First-principles data

MgScPd4Sn2 (space group R-3m), (11-20) surface, 4.6 Å film / HSE06 (remark: doubtful: it includes the strain energy of another functional's geometry) / specific surface energy 1.04 J/m²
ScBiS2 (space group C2/c), (010) surface, 9.1 Å film / BEEF-vdW (remark: doubtful: it includes the strain energy of another functional's geometry) / specific surface energy 0.63 J/m²
CoPt2Zr (space group I4/mmm), (1 0 0) face, thickness t = 7.8 Å / r²SCAN+rVV10 / specific surface energy 2.68 J/m²
BaPt4Si4 (space group I4/m), (1 0 0) face, thickness t = 16.9 Å / PBEsol / specific surface energy 1.37 J/m²
Co2NiPd2 (space group I4mm), (1 1 0) face, thickness t = 7.4 Å / PBEsol / specific surface energy 2.17 J/m²
BaBr3Rb (space group Pmmn), (1 0 0) face, thickness t = 9.8 Å / HSE12s (remark: doubtful: it includes the strain energy of another functional's geometry) / specific surface energy 0.21 J/m²
CePdCd (space group P-62m), (10-10) surface, 13.1 Å film / PET-OMat-S (machine-learned potential) / specific surface energy 0.79 J/m²
CsTiSeS2 (space group P-1), (110) surface, 10.3 Å film / PBEsol / specific surface energy 0.64 J/m²